Calculated properties

## LuAgTe2 (#166)
r2SCAN+rVV10 results
energy of formation: -0.9 eV per atom

## TlIrTeBr2 (#12)
r2SCAN+rVV10 results
energy of formation: -0.5 eV per atom

## 4H-BaMnO3 (#194)
DFT-r2SCAN results
energy of formation: -2.6 eV per atom

## Ta2WRu (#225)
DFT-r2SCAN results
energy of formation: -0.3 eV per atom

## TaV4N5 (#187)
DFT-r2SCAN results
energy of formation: -1.3 eV per atom

## KAu2Bi (P63/mmc)
DFT-r2SCAN results
energy of formation: -0.2 eV per atom

## Cd3V2O8 (#12)
DFT-r2SCAN results
energy of formation: -2.0 eV per atom

## GeTe2 (I-42d)
r2SCAN+rVV10 results
energy of formation: 0.0 eV per atom

## LiCo2Sb6 (#148)
DFT-r2SCAN results
energy of formation: -0.1 eV per atom

## CsAgZnS2 (#67)
r2SCAN+rVV10 results
energy of formation: -0.9 eV per atom

## Ca7Ge (#63)
DFT-PBE results
energy of formation: -0.2 eV per atom

## LiBeAl2 (Cmcm)
DFT-r2SCAN results
energy of formation: 0.0 eV per atom